[DFT-PBEsol] orthorhombic Al5As4InP2 in No. 25, (010) plane strained biaxially by -2.4%: volume per atom = 22 Å^3/atom